Computed values

Within HSE06 hybrid DFT, V5Se4 in I4/m is found to have a density of electronic states g(E) within roughly 0.4 eV on either side of the Fermi level of 0.442 states/eV per atom. Within r²SCAN+SOC, the Ti2TaMo6 (010) surface in C2/m, No. 12 (13.2 Å thick layer) (remark: doubtful: it includes the strain energy of another functional's geometry) is found to have a surface energy σ of 2.89 J/m². Within HSE06 hybrid DFT, the Ag4CuZn5 (110) surface in P4/mmm, No. 123 (8.4 Å thick layer) is found to have a calculated band gap of 0.00 eV. Within DFT (PBEsol), the Ti3MoRh2 (110) surface in P4/mmm, No. 123 (8.8 Å thick layer) is found to have a work function of 4.39 eV. Ga6NP3As2 in Pm, No. 6 was studied in GFN1-xTB (tight binding), where its bulk modulus equals 66 GPa. Cl_B in NbB2 in P-3m1, No. 164 (1 out of 36) was studied in r2SCAN meta-GGA, where its a-axis length equals 3.136 angstrom, its cell parameter along the c axis equals 3.363 angstrom, its doped-site bond distance d_avg, averaged over the 3 nearest neighbours equals 2.244 angstrom and its atomic volume change ΔΩ/Ω_0 equals 3.372 %. Sn_Bi in Cs2Sr2AsBi in P4mm, No. 99 (1 out of 4) was studied in r²SCAN+D3(BJ), where its total magnetic moment per cell equals 1 μ_B and its largest on-site spin moment equals 0.435 μ_B. Within DFT (PBEsol), the Ge3Si2C (100) surface in I-4m2, No. 119 (5.5-Å-thick slab passivated with hydrogen) is found to have an electron affinity (EA) of 3.70 eV.